According to DFT (PBEsol), MoSiSb (P4/nmm) has a calculated bandgap energy of 0.0 eV. According to r2SCAN meta-GGA, BaSrLi (I4mm) has an atomic volume of 48 Å^3/atom. According to DFT (PBEsol), HfNb2Pt (P42/mmc) (on the lattice of TiNb2Pt) has a phonon-induced electrical resistivity parallel to the basal plane at room temperature of 45.85 uOhm cm, a ρph(300 K) along c of 21.05 uOhm cm, an electron-phonon coupling constant λ of 0.379 and an electron MFP at room temperature of 5.137 nm. According to DFT (PBEsol), MgCdO2 (R-3m) (remark: without LO-TO splitting) has an ω_max(Γ) of 494 cm⁻¹. According to DFT (PBEsol), Rh2GaGe (Fm-3m) (on the lattice of Co2GaGe) has a wavenumber of the lowest-lying optical phonon at the Brillouin zone centre (negative if imaginary) of 213.2 cm⁻¹. At the r2SCAN meta-GGA level, Ta₂MnFeRu₄ (I4/mmm) shows an atomic volume of 15 Å^3/atom. According to r2SCAN+SOC, LuSiS (P4/nmm) has an atomic volume of 19 Å^3/atom. At the PET-OMat-S (machine-learned potential) level, Ru₂CuAl₉ (P3̄m1) shows a C44 of 56.00 GPa, a Poisson's ratio (Voigt–Reuss–Hill average) of 0.306, a longitudinal sound velocity vl (polycrystalline) of 6.425 km s⁻¹, a vt (polycrystal) of 3.399 km s⁻¹ and a Debye temperature from elastic constants of 463.4 K. At the MACE-MPA-0 (machine-learned potential) level, Y₂AuO₂ (I4/mmm) shows a wavenumber of the lowest-lying optical phonon at the Brillouin zone centre (negative if imaginary) of 29.83 cm⁻¹. At the PBEsol+D3 level, vacancy-ordered double perovskite rubidium hexabromostannate shows a calculated bandgap energy of 0.7 eV. At the DFT-LDA level, LaY₂Cu (P4mm) shows a bulk modulus of 50 GPa. According to mBEEF, B₂NP (P4̄m2) (ε_biax = +1.5% in the (110) plane) has an atomic volume of 9 Å^3/atom. According to r2SCAN+D3(BJ), Ti₂S₂SeTe (P3m1) has an E_f of -1.3 eV/atom. At the HSE06 hybrid DFT level, SrAgGe₃ (Fmm2) shows a density of states within about 0.4 eV of the Fermi energy of 0.230 states/eV per atom. According to GFN1-xTB (tight binding), Si3Ge2Sn (I-4m2) (-1.2% uniaxial strain along [001]) (remark: without LO-TO splitting) has an ω_max(Γ) of 421 cm⁻¹. According to MS2, CrNb (Pm3̄m) has a density of states within about 0.2 eV of the Fermi energy of 0.857 states/eV per atom and a mean carrier speed at the Fermi energy of 5.454 10⁵ m/s. At the SevenNet-0 (machine-learned potential) level, Y₂BiSbTe₆ (Pm) shows an E_f of -0.8 eV/atom. According to MACE-MPA-0 (machine-learned potential), CaAg₂SiSe₃S (P1) has an E_f of -0.7 eV/atom. According to HSE06 hybrid DFT, V₂Ga (I4/mmm) has a density of states within about 0.2 eV of the Fermi energy of 0.475 states/eV per atom, a mean carrier speed at the Fermi energy of 4.730 10⁵ m/s, a polycrystalline shear modulus in the Voigt-Reuss-Hill approximation of 103.6 GPa, a polycrystalline Young's modulus (Hill) of 259.4 GPa, a C11 of 289.5 GPa and a C12 of 148.3 GPa. According to GW (G0W0 from HSE06), ScInSe₂ (P6₃/mmc) (ε_biax = -1% in the (0001) plane) has a calculated Eg^dir of 2.322 eV. At the WC level, SrAuSi (P6₃/mmc) shows an atomic volume of 24 Å^3/atom. According to optB86b-vdW, Mg₂Ti₄CN (P3̄m1) has an E_f of -0.8 eV/atom. At the r2SCAN meta-GGA level, LiCuGa₂Se₄ (I4̄2m) (uniaxial strain ∥ [100]: -0.5%) shows an energy relative to the unstrained structure of 0.074 meV/atom and a uniaxial stress (tension positive) of -0.214 GPa. At the HSE06 hybrid DFT level, BaHfAs2O8 (C2/m) (remark: doubtful) shows a hole conductivity effective mass (directional harmonic mean) of 3.738 m_e.